Within PBEsol ΔSCF on r2SCAN+rVV10 geometries, an N atom (bonded to 2 C and Si, and to Hf of the surface) of intact adsorbed SiH3(NMe2) on hydroxylated m-HfO2(-111) slab with 2.3 singly coordinated and 2.3 bridge-bonded OH groups per nm² of surface (coverage 0.76 per nm²) (remark: its lab check passed, but had no case like this) is found to have a core-level N 1s binding energy (from the vacuum level of the adsorbate-free surface, calibrated to one measured line) of 403.43 eV.

Within PBEsol ΔSCF on r2SCAN+rVV10 geometries, an N atom (in C2H7NSi; bonded to 2 C and Si) of the adsorbed product of the step N-SiH(NMe2)2* + H → N-SiH(NMe2)* + HNMe2 (earlier: SiH(NMe2)3 binds at N-H and loses NMe2 as HNMe2) on β-Si3N4(0001) with 6.0 NH2 and 6.0 NH per nm² (coverage 0.67 per nm²) (remark: its lab check passed, but had no case like this; the product may have lower forms) is found to have a core-level N 1s binding energy (from the vacuum level of the adsorbate-free surface, calibrated to one measured line) of 402.88 eV and a core-level N 1s binding-energy shift (relative to the substrate's own line) of 2.33 eV.

Within PBEsol ΔSCF on r2SCAN+rVV10 geometries, a surface N atom (bonded to 5 Ti, and to Si of the adsorbate; 0.2 Å above the adsorbate-free surface's top heavy atom) beside reacted SiH3Cl (split into SiH3 (on N and Ti) and Cl (on Ti)) on bare (100) face of TiN (coverage 0.86 per nm²) (remark: its lab check passed, but had no case like this; other products may be lower) is found to have a core-level N 1s binding energy (from the Fermi level, calibrated to one measured line) of 397.77 eV and a core-level N 1s binding-energy shift (relative to the substrate's own line) of 0.34 eV.

Within PBEsol ΔSCF on r2SCAN+rVV10 geometries, an N atom (in a molecule with no bond to the surface; bonded to 2 C and Si; one of 2 alike) of intact adsorbed SiH2(NEt2)2 on hydroxylated α-Al2O3(0001), with 15.3 bridging OH per nm² (coverage 0.73 per nm²) (remark: its lab check passed, but had no case like this) is found to have a core-level N 1s binding energy (from the vacuum level of the adsorbate-free surface, calibrated to one measured line) of 402.80 eV.

A surface N atom (bonded to 5 Ta, and to Mg of the adsorbate; 0.5 Å below the adsorbate-free surface's top heavy atom) beside intact adsorbed MgCp2 on TaN(100) (cubic, clean, distorted) (coverage 0.65 per nm²) was studied in RPBE ΔSCF on r2SCAN+rVV10 geometries (remark: its lab check passed, but had no case like this; the thin slab distorts; the surface is metastable, as it has a lower form; partly dissociated, with a bond stretched by over 18%; the slab is probably too thin, so it may be 0.4 eV off), where its core-level N 1s binding energy (from the Fermi level, calibrated to one measured line) equals 397.58 eV and its core-level N 1s binding-energy shift (relative to the substrate's own line) equals -0.87 eV.